Compound & Space group & Case & Theory & Remark & Result \\
\hline
dissociation of adsorbed CH3CH2I into adsorbed C2H5 and I on I-precovered Mo(110) (5.3 I atoms per nm²) & - & 1.12 nm² cell & harmonic transition-state theory on rev-vdW-DF2 & this method missed its lab check on clean surfaces' barriers & log10 of the forward rate constant in s⁻¹ at 200 °C 6.9; log10 of the forward rate constant in s⁻¹ at 300 °C 8.0; log10 of the forward rate constant in s⁻¹ at 400 °C 8.7 \\
Ga–O bond cleavage in the Ga silicate cluster model [Ga(OH)3-OSi(OH)3]⁻ by HF2⁻ in aqueous solution & - & 3 further explicit waters, etchant at 1 mol/L, a path on which the metal first binds the new group & ωB97M-V/SMD//B3LYP-D4 & this method missed its lab check; continuum solvation is poor at so high a charge; includes the metal's uptake of water; the metal may hold too few waters; forms with a further bridge, which can be much lower, were left out & ΔG(separated reactants → product complex) at 25 °C -2.0 kJ/mol \\
Ca/1T-HfS2 monolayer with one upper-face S monovacancy (one Ca atom, no substrate) & - & at the transition state for passing through & r2SCAN+rVV10 & - & height above the mid-plane of the sheet -1.86 Å; Bader charge of Ca 1.51 e; minimum Ca–S separation 2.57 Å; minimum Ca–Hf separation 3.25 Å; energy penalty for distorting the sheet 4.98 eV \\
extra Co atom in phosphosilicate glass with one P to eight Si & - & charge +3, Fermi level at mid-gap, mean over cells' lowest sites & PBEsol on r2SCAN geometries & not checked against measurements; the glass is a bond-switching model; charge or spin leaves the guest in some cells; an electronic state is unsure & solution energy with bulk cobalt as the reference state 8.03 eV; insertion energy relative to an isolated Co atom 2.21 eV \\
net deposition reaction TiBr4 (g) + 8 SiH2I2 (g) -> TiSi2 (s) + 4 SiI4 (g) + 2 SiBr2 (g) + 8 H2 (g) & - & - & r2SCAN+rVV10//rev-vdW-DF2 & this method missed its lab check, putting depositions too far uphill & reaction energy (electronic) 3.46 eV; ΔG at 200 °C with each gas at 1 bar 1.03 eV; ΔG at 300 °C with each gas at 1 bar 0.59 eV; ΔG at 400 °C with each gas at 1 bar 0.14 eV \\
transition state for the gas-phase abstraction reaction PtCl2(CO)2 + GeH3 → PtCl(CO)2 + GeH3Cl & - & doublet path & ωB97X-D3(BJ) & - & breaking platinum–chlorine bond distance 2.54 Å; breaking-bond Pt-Cl MBO 0.42; forming Ge–Cl bond length 2.45 Å; Ge–Cl Mayer bond order (forming bond) 0.52 \\
LaCl3 (bulk) & P63/m & etch reaction LaCl3(s) + 2 HI(g) → LaClI2(g) + 2 HCl(g) & r2SCAN+rVV10 & - & energy change of the overall reaction per etched atom 3.53 eV \\
amorphous In-Zn oxide (In:Zn = 1:3) & - & In atom (bonded to 6 O; 3.46 Å from the defect) at interstitial H (charge -1; as H on metal; nearest metals Zn at 1.6 Å, Zn at 1.7 Å, Zn at 2.0 Å, Zn at 2.6 Å and Zn at 3.4 Å) & HSE06 on r2SCAN geometries & such values missed their lab check, which had only other elements; a learned potential made the glass; usually not the lowest form at this charge; the sign means little, as η is near 1 & ¹¹⁵In quadrupole coupling C_Q (eQV_zz/h) 244 MHz \\
TaAl3 & I4/mmm, No. 139 & Ta_i, Ta-Al dumbbell on Al's site, oriented about ⟨001⟩, D022 structure & PBEsol + dilute-defect thermodynamics with r2SCAN vibrations & not checked against measurements & log10 ceq (per lattice site) at 400 °C, stoichiometric composition -47.9; log10 of the equilibrium defect concentration per lattice site at 400 °C with 0.2 at.% excess Al -54.5; log10 of the equilibrium defect concentration per lattice site at 400 °C with 0.2 at.% excess Ta -43.0 \\
HfZrO4 & Pc & C on O's site, on the O site with 2 Hf + 2 Zr neighbours at a mean 2.19 Å, net spin 0 μB at charge +2 and 1 μB at charge +1, in a metastable form at charge +1 & HSE06 + one-dimensional multiphonon theory & it has rearranged away from the named sites; one charge is never the lowest (negative U); from an extrapolated curve; near or past the s-wave limit, so it only shows fast capture; such values missed their lab check badly, and real capture can be far faster & electron capture cross section by direct multiphonon emission at 300 K for the defect in charge state +2 2.2e-13 cm²; electron capture cross section by direct multiphonon emission at 150 K for the defect in charge state +2 4e-13 cm²; electron capture cross section by direct multiphonon emission at 450 K for the defect in charge state +2 1.5e-13 cm²; electron capture coefficient Cn at 300 K by direct multiphonon capture, initial charge state +2 1.9e-06 cm³/s; thermal activation energy of σn near 300 K, electron capture at q = +2 -0.02 eV \\
amorphous In-Zn-O with In:Zn = 5:1 & - & O atom (bonded to 4 In; 3.94 Å from the defect) at an O vacancy (charge 0; the missing O was bonded to 3 In; nearest metals In at 1.8 Å, In at 1.9 Å, In at 2.2 Å, Zn at 3.4 Å and Zn at 3.5 Å) & LAK on r2SCAN geometries & such values missed their lab check; a learned potential made the glass; it may ionize in a larger cell; includes a lasting rearrangement of the glass & C_Q(¹⁷O) -2.78 MHz \\
the transition state for diffusion of F into the Pd(111) surface & - & the most weakly bound atom of an adsorbed layer of 5.0 F atoms/nm² (3 per cell), with the others left on the surface, between its most stable site on the surface and that 2.15 to 4.3 Å deep & rev-vdW-DF2 & the saddle leads to a state with a displaced host atom & magnitude of the largest host-atom displacement from all F in the simulation cell 2.66 Å; energy cost of the host-lattice distortion caused by all F atoms in the cell together 2.55 eV \\
F-43m GaSb containing 5.5×10²⁰ cm⁻³ of Ge_Sb defects (3.12% of Sb sites) & - & periodic array of neutral dopants, at the undoped r2SCAN+rVV10 lattice, no spin-orbit coupling & DFT-r2SCAN & not checked against measurements & distance of the Fermi level below the top of the valence band when as many holes are added to the undoped host's rigid bands 0.254 eV; D(EF) for rigid bands of the pure host at matched hole density 3.4e+21 per eV per cm³ \\
amorphous 2:3:1 indium-gallium-zinc oxide & - & O atom (of a hydroxyl; neighbours Ga at 1.91 Å (which has 5 O), In at 2.16 Å (6 O); H at 0.979 Å; 0.98 Å from the defect) at interstitial H (charge +1; as a hydroxyl; nearest metals Ga at 2.4 Å, Ga at 2.7 Å, In at 2.7 Å, Zn at 2.8 Å and Ga at 2.9 Å), 1 eV broadening, energy scale calibrated to ZnO's measured peak & LAK with a full core hole on r2SCAN geometries & such values missed their lab check; a learned potential made the glass & photon energy at which the O K-edge absorption cross section first reaches 0.25 Mb 533.88 eV; center of mass of the O K-edge XAS spectrum between 528 and 548 eV 539.54 eV; 1st peak energy in O K-XANES (of 3 peaks) 535.9 eV; O K-edge photoabsorption peak location (no. 2 of 3) 538.5 eV; O K-edge photoabsorption peak location (no. 3 of 3) 544.7 eV \\
amorphous In-Ga oxide (In:Ga = 1:1) & - & O atom (bonded to 1 In and 2 Ga; 2.64 Å from the defect) at interstitial H (charge -1; as H on metal; nearest metals Ga at 1.8 Å, In at 1.9 Å, In at 3.0 Å, In at 3.6 Å and In at 3.7 Å) & DFT-r2SCAN & not checked against measurements; a learned potential made the glass; usually not the lowest form at this charge; includes a lasting rearrangement of the glass; without the cell's charged background, about 0.2 eV higher per unit of positive charge; with the core hole its sign may differ & initial-state O 1s core-level binding energy shift relative to the O average in the defect-free film 0.24 eV; O 1s binding energy shift in the initial-state approximation, relative to the same atom without the defect -0.05 eV \\
Al(CH3)2 adsorbed on Al-terminated RuAl(100) precovered with 3.1 (Cp) per nm² & - & 1.61 nm² cell & rev-vdW-DF2 & this method missed its lab check on clean surfaces; an adsorbed state may be short-lived; the clean surface's cell may differ in width; it binds differently on the clean surface & ΔE_ads relative to the clean surface (positive = weaker adsorption) 0.19 eV \\
amorphous Ga-Zn-O with Ga:Zn = 1:1 & - & Ga atom (neighbours O at 1.80, 1.82, 1.85 and 1.98 Å; nearest metal Ga at 2.72 Å; 2.71 Å from the defect) at an O vacancy (charge +2; the missing O was bonded to 2 Ga and 1 Zn; nearest metals Ga at 2.7 Å, Ga at 3.2 Å, Ga at 3.3 Å, Zn at 3.4 Å and Ga at 3.5 Å) & DFT-r2SCAN & not checked against measurements; a learned potential made the glass; includes a lasting rearrangement of the glass; without the cell's charged background, about 0.2 eV higher per unit of positive charge; with the core hole its sign may differ & initial-state Ga 1s core-level binding energy shift relative to the Ga average in the defect-free film 0.61 eV; Ga 1s binding energy shift in the initial-state approximation, relative to the same atom without the defect 0.36 eV \\
amorphous 5:1:3 indium-gallium-zinc oxide & - & O atom (bonded to 2 In and 2 Zn; 3.25 Å from the defect) at interstitial H (charge -1; as a hydroxyl; nearest metals Ga at 2.3 Å, Zn at 2.4 Å, In at 2.7 Å, Zn at 2.8 Å and In at 2.9 Å) & HSE06 on r2SCAN geometries & such values missed their lab check; a learned potential made the glass; it may ionize in a larger cell; metals trap two of the electrons, and in HSE06 such forms are almost never as stable as charge +1; includes a lasting rearrangement of the glass & C_Q(¹⁷O) -2.95 MHz \\
CH3CH2CH2CH2 on the Al-terminated (10-11) surface of Ni2Al3 & - & - & optB88-vdW//rev-vdW-DF2 & the same calculation in rev-vdW-DF2 missed its lab check & ΔE_form (ref. CH4(g) and H2(g)) 1.52 eV \\
amorphous SiOCN with 11% H (modelled as Si40O40N18C10H14) & - & reaction Si-O + H2S → Si-SH + H-O of one molecule with one Si-O bond, at one 1.62 Å bond picked as typical, with the attacked Si bonded to 3 O and 1 N, and the leaving O to 2 Si at an angle of 120° to the bond & r2SCAN+rVV10 & the glass is a bond-switching model & zero-point vibrational energy correction for the pre-reactive complex with respect to the separated molecule and glass 0.06 eV \\
NbSi2 & P6_222, No. 180 & C40 structure, in tension along [0001], other stresses relaxed & DFT-PBEsol & the same calculation in r2SCAN missed its lab check; in r2SCAN an instability sets in before the peak & ideal tensile strength (first maximum of the true stress) 36.9 GPa \\
2H-AlN & - & Ni_Al, charge -1, spin 1, about Cs symmetry, nucleus: N with 3 Al at 1.85 Å and 1 Ni at 2.03 Å, 2.03 Å from the atom with the most spin & DFT-HSE06 & - & principal component of A(¹⁴N) with the smallest absolute value 5.29 MHz; ¹⁴N A-tensor eigenvalue of intermediate magnitude 5.74 MHz; A(¹⁴N) principal value (largest in magnitude) 11.0 MHz; core polarisation term of the ¹⁴N isotropic HFCC -1.38 MHz \\
4H-SiC & P63mc & S on C's site next to a vacancy of C, 4H polytype, charge 0, on the C site with 4 Si at 1.88 to 1.90 Å & DFT-r2SCAN & such values missed their lab check; the frozen core may make Si's shifts 10 to 20% too large & average initial-state Si 2p core-level shift (CLS, binding-energy scale) from pristine bulk for 2 atoms in the shell 2.2 Å from the defect center, lower in value of the shell's 2 environments 0.52 eV; initial-state chemical shift of the silicon 2p binding energy, referenced to the perfect lattice, for the atom with the higher value of 2 distinct kinds lying 2.2 Å from the centre of the defect 0.60 eV; Si 2p initial-state CLS (binding-energy scale, perfect-crystal reference) of one atom at a distance of 2.4 Å from the defect centre -0.36 eV; initial-state Si 2p BE shift vs. the perfect crystal (avg. of 2 atoms, 3.5 Å from defect center) -0.47 eV; Si 2p initial-state CLS (binding-energy scale, perfect-crystal reference) of one atom at a distance of 4.7 Å from the defect centre -0.62 eV \\
ZnTe & F-43m & F on Te's site, charge +1, F relaxed off the site, no free-carrier scattering, 1e20 defects/cm³ & r2SCAN + T-matrix and Boltzmann transport & this method missed its lab check on dopants that give free carriers; the defect's scattering is probably a little low & drop in κ_lat at T = 300 K 62 %; 300 K thermal resistivity rise due to defects 91 m K/kW \\